{"formula": "ReO3", "sg": "P6/mmm", "case": "(10-10) surface, 12.3 Å film", "xc": "r²SCAN", "mean density of states in a window of roughly ±0.2 eV centred on E_F [states/eV per atom]": 0.223}
{"formula": "Cu3NiPt", "sg": "Imm2", "xc": "r²SCAN", "length of lattice vector a [Å]": 2.658, "unit-cell parameter b [Å]": 3.520, "lattice parameter c [Å]": 12.95, "density [g/cm³]": 12.18, "average nearest-neighbor distance ⟨d_NN⟩ [Å]": 2.482, "shortest interatomic distance d_min [Å]": 2.438}
{"formula": "Bi2Sb4SeTe8", "case": "neutral Te_Bi defect (next to 2 Se and 4 Te) in a sheet, 30-atom cell", "xc": "LDA", "remark": "doubtful", "work function Φ [eV]": 4.89}
{"formula": "NiAs-type CuSn", "case": "Pt_Cu defect, 1 in 16", "xc": "MACE-MPA-0 (machine-learned potential)", "substitutional energy [eV]": -1.26}
{"formula": "CaHf3N4", "sg": "P63/mmc", "case": "Zr substituting for Hf (site 1 of 2), 5.56% Zr", "xc": "PBEsol", "mean density of states in a window of roughly ±0.4 eV centred on E_F [states/eV per atom]": 0.233}
{"formula": "BaZnAlSi2", "sg": "I-4m2", "case": "neutral Ba vacancy, 25-atom cell, from the pure elements", "xc": "optPBE-vdW", "remark": "doubtful: it includes the strain energy of another functional's geometry", "formation energy [eV]": 1.95}
{"formula": "Ba4Sn3O10", "sg": "I4/mmm", "case": "Pb substituting for Sn (site 2 of 2), 1 in 6", "xc": "HSE06", "calculated largest spacing between adjacent energy levels near the Fermi level [eV]": 2.697, "calculated E_LUMO − E_HOMO [eV]": 2.697}
{"formula": "IrWHf2O8", "sg": "Cmm2", "xc": "PBEsol", "remark": "without LO-TO splitting", "maximum zone-center phonon frequency (no LO-TO splitting) [cm⁻¹]": 777}
{"formula": "FrRbCu2Te2", "sg": "Cm", "case": "(010) surface, 4.3 Å film", "xc": "r²SCAN", "average nearest-neighbor distance ⟨d_NN⟩ [Å]": 2.801, "geometric slab thickness excluding atomic radii [Å]": 4.242, "shortest interatomic distance d_min [Å]": 2.318}
{"formula": "Li2O", "sg": "Pnma", "case": "Cd substituting for Li (3-fold site), 1 in 32", "xc": "M08-SO", "calculated E_LUMO − E_HOMO [eV]": 3.926, "net spin magnetization integrated over the cell [μB]": 1, "maximum spin magnetic moment on a single atom [μB]": 0.305}
{"formula": "ZnCa3", "sg": "Pnma", "case": "(010) surface, 5.0 Å film", "xc": "PBEsol", "work function Φ [eV]": 2.56}
{"formula": "Mo4Co3", "sg": "P6/mmm", "xc": "LDA", "remark": "doubtful: it includes the strain energy of another functional's geometry", "ΔE_f [eV atom⁻¹]": -0.02}
{"formula": "Zn3Ag4", "sg": "Cmmm", "xc": "r²SCAN", "mean density of states in a window of roughly ±0.4 eV centred on E_F [states/eV per atom]": 0.325}
{"formula": "GaIn3Sb3As", "sg": "Pm", "xc": "PBEsol", "density [g/cm³]": 5.334, "average nearest-neighbor distance ⟨d_NN⟩ [Å]": 2.663, "length of lattice vector a [Å]": 7.647, "unit-cell parameter b [Å]": 4.478, "lattice parameter c [Å]": 7.769, "angle β between the conventional lattice vectors a and c [degrees]": 90.05}
{"formula": "In5AsSb4", "sg": "I-4", "case": "(100) surface, 5.1 Å film", "xc": "r²SCAN", "average nearest-neighbor distance ⟨d_NN⟩ [Å]": 2.855, "geometric slab thickness excluding atomic radii [Å]": 4.390, "shortest interatomic distance d_min [Å]": 2.770}
{"formula": "Mo2As3", "sg": "C2/m", "xc": "MS-PBEl", "remark": "doubtful: it includes the strain energy of another functional's geometry", "ΔE_f [eV atom⁻¹]": -0.29}
{"formula": "TiPt8", "sg": "I4/mmm", "case": "Ge substituting for Pt (next to 11 Pt and 1 Ti), 2.5% Ge", "xc": "r²SCAN", "length of lattice vector a [Å]": 8.371, "lattice parameter c [Å]": 3.895, "average distance from the impurity site to the 12 nearest atoms [Å]": 2.780, "ΔV/V (per-atom volumes) [%]": 0.047}
{"formula": "GaRuZrSc", "sg": "P4mm", "xc": "r²SCAN", "ΔE_f [eV atom⁻¹]": -0.69}
{"formula": "CrTiCN", "sg": "P4mm", "case": "(110) surface, 10.4 Å film", "xc": "r²SCAN", "mean density of states in a window of roughly ±0.2 eV centred on E_F [states/eV per atom]": 0.359, "spin polarization around the Fermi energy [%]": 48.89, "maximum spin magnetic moment on a single atom [μB]": 2.509}
{"formula": "Zn2IrSr", "sg": "R-3m", "xc": "PBEsol", "mean density of states in a window of roughly ±0.2 eV centred on E_F [states/eV per atom]": 0.562, "mean Fermi velocity ⟨v_F⟩ [10⁵ m/s]": 4.330, "shear modulus (VRH average) [GPa]": 21.71, "Hill Young's modulus E_H [GPa]": 59.25, "elastic stiffness coefficient c11 [GPa]": 165.7, "elastic stiffness coefficient c12 [GPa]": 88.73}
{"formula": "TaTiAlO6", "sg": "P42nm", "xc": "AM05", "calculated bandgap energy [eV]": 1.94}
{"formula": "SnGe7Si4", "sg": "Pm", "xc": "PET-OMAD-S (machine-learned potential)", "bulk modulus K [GPa]": 68}
{"formula": "MnCrIn2O6", "sg": "P1", "case": "neutral V_O defect (site 2 of 6), 30-atom cell, from the pure elements", "xc": "PBEsol", "formation energy [eV]": 3.98}
{"formula": "PtSnGe", "sg": "F-43m", "case": "(110) surface, 4.4 Å film", "xc": "r2SCAN+SOC", "surface energy [J/m²]": 0.75}
{"formula": "Fe4CoPt2Ni", "sg": "P4mm", "case": "(110) surface, 3.8 Å film", "xc": "MACE-MPA-0 (machine-learned potential)", "surface energy [J/m²]": 2.02}
{"formula": "In2CuAsSe2", "sg": "I-4m2", "case": "(100) surface, 6.3 Å film", "xc": "LDA", "work function Φ [eV]": 4.79}
{"formula": "Ni12Zr", "sg": "I4/mmm", "case": "neutral V_Ni defect (12-fold site), 26-atom cell", "xc": "PBEsol", "mean density of states in a window of roughly ±0.4 eV centred on E_F [states/eV per atom]": 1.568, "spin polarization around the Fermi energy [%]": -40.22, "net spin magnetization integrated over the cell [μB]": 8.572, "maximum spin magnetic moment on a single atom [μB]": 0.486}
{"formula": "Al2Ga2YLa", "sg": "P-3m1", "case": "(11-20) surface, 6.4 Å film", "xc": "HSE06", "work function Φ [eV]": 4.00}
{"formula": "Y3ScAg2", "sg": "P4/mmm", "case": "(101) surface, 13.6 Å film", "xc": "HSEsol", "remark": "doubtful: it includes the strain energy of another functional's geometry", "surface energy [J/m²]": 1.22}
{"formula": "In2SeS", "case": "neutral V_Se defect in a sheet, 32-atom cell", "xc": "PBEsol", "remark": "doubtful", "ionization energy [eV]": 5.72}
{"formula": "InCdAsS", "sg": "R3m", "case": "(11-20) surface, 12.7 Å film", "xc": "HSE06", "ionization energy [eV]": 5.72}
{"formula": "CdCs2AsH", "sg": "P21/m", "xc": "HSE06", "calculated bandgap energy [eV]": 2.07}